ωB97M-V/SMD//B3LYP-D4 with no outer waters and a literature proton hydration energy predicts that the aqueous equilibrium [Cr(C3H4N2)(H2O)5]³⁺ ⇌ [Cr(C3H4N2)(OH)(H2O)4]²⁺ + H⁺ (ligand, in any protonation state: pyrazole) (remark: this method missed its lab check; the method's mean absolute error on like measurements is 4.1 log units) has a −log Ka at 25 °C of -5.5 and a ΔG°_rxn(25 °C) of -31.2 kJ mol⁻¹.

r2SCAN-D4//ωB97X-D3(BJ) predicts that the reaction IrCl(CO)3(g) → IrCl(CO)2(g) + CO(g) (remark: not checked against measurements) has a dissociation energy at 0 K of 1.55 eV.

ωB97M-V//ωB97X-D3(BJ) gives the gas-phase dissociation AsOF⁺ → AsO⁺ + F (remark: not checked against measurements) a fragmentation energy at 0 K of 1.93 eV.

transition-state theory on optB88-vdW//r2SCAN+rVV10 gives bis(cyclopentadienyl)ruthenium adsorbed on a full inhibitor layer of 3-hexyne (bound by hexyne → C6H9* + ½ H2; 2.8 per nm²) on clean TiN(100) surface (1.78 nm² cell, gas at 10 Pa) (remark: not checked against measurements; its electronic state is in doubt; with estimated vibrations) a log₁₀ of the equilibrium fractional surface coverage of the undissociated molecule at 250 °C, reactions excluded of -5.7.

RPBE-D3//r2SCAN+rVV10 predicts that MeCHO adsorbed on hydroxylated anatase TiO2(001), with 4.7 terminal OH per nm² (coverage 0.78 per nm², reacted: C2H5O2 (with OH from the surface, on Ti)) (remark: not checked against measurements; the real surface's reconstruction is left out; other products may be lower) has a ΔE_ads, reactive, from the gas phase (exothermic < 0) of -0.58 eV.

hybrid DFT (HSE06) predicts that the point defect W_i in zinc-blende SiGe in F-43m (an ordered alloy, in its lowest form at each charge) (remark: not checked against measurements) has a change in defect formation energy at -1.5% volumetric strain under hydrostatic deformation, charge state 0 of 37 meV, a change in defect formation energy at +1.5% volumetric strain under hydrostatic deformation, charge state 0 of -33 meV, a strain-induced change in formation energy of the defect in charge state 0, most favourable orientation, (001) biaxial strain of -2% of 69 meV, a strain-induced change in formation energy of the defect in charge state 0, most favourable orientation, (001) biaxial strain of +2% of -51 meV, a ΔE_form (-1% strain, uniaxial stress ∥ [110], q = 0, most stable orientation) of 12 meV and a ΔE_form (+1% strain, uniaxial stress ∥ [110], q = 0, most stable orientation) of -16 meV.

ωB97M-V//ωB97X-D3(BJ) predicts that ion-pair production in the gas phase (e + MoBr3 → MoBr2⁺ + Br⁻ + e) (remark: not checked against measurements) has a thermodynamic energy threshold E_thr at 0 K of 8.50 eV.

ωB97M-V//ωB97X-D3(BJ) predicts that gaseous MoO2Cl(OiPr) (name: chloro(isopropoxo)dioxomolybdenum) (remark: not checked against measurements) has an IE_v of 11.11 eV, an E(neutral) − E(anion) with both at the neutral equilibrium geometry of 1.06 eV, an adiabatic electron affinity EA_ad of 2.03 eV and a vertical electron detachment energy of the anion of 2.76 eV.

PBEsol ΔSCF on r2SCAN geometries predicts that interstitial Ca in diamond cubic Si in Fd-3m (charge +2, atom: Si with 4 Si at 2.31 to 2.50 Å and 1 Ca at 2.58 Å, 2.6 Å from the defect) (remark: such values missed their lab check; one k-point can split like atoms by about 0.3 eV; the frozen core may make Si's shifts 10 to 20% too large) has a Si 2p core-level binding energy shift from the defect-free crystal of 0.92 eV.

scalar-relativistic LDA predicts that a pair of neutral He and Cr atoms in vacuum (lowest electronic state found, relative to the separate atoms) (remark: not checked against measurements) has an E_int at R = 1.2 Å of 4.613 eV, an E_int at R = 1.3 Å of 3.050 eV, an E_int at R = 1.4 Å of 1.980 eV, an E_int at R = 1.5 Å of 1.277 eV, an E_int at R = 1.6 Å of 0.846 eV and an E_int at R = 1.8 Å of 0.412 eV.

ωB97M-V/SMD//B3LYP-D4 with no outer waters predicts that the aqueous [VOF2(OH)(H2O)]⁻ ion (distorted trigonal bipyramidal, doublet) has an electron spin population at the vanadium centre of 1.06.

transition-state theory with Eckart tunneling on ωB97M-V//ωB97X-D3(BJ) predicts that the gas-phase insertion pathway from SiH2I2 + SiCl2 to SiH2ISiCl2I (remark: this method missed its lab check on rates; may be far slower at low pressure) has a log10 k at 100 °C (high-pressure limit, k in cm³ molecule⁻¹ s⁻¹) of -21.0, a log10 k at 200 °C (high-pressure limit, k in cm³ molecule⁻¹ s⁻¹) of -19.7, a log10 k at 300 °C (high-pressure limit, k in cm³ molecule⁻¹ s⁻¹) of -18.9 and a log10 k at 400 °C (high-pressure limit, k in cm³ molecule⁻¹ s⁻¹) of -18.3.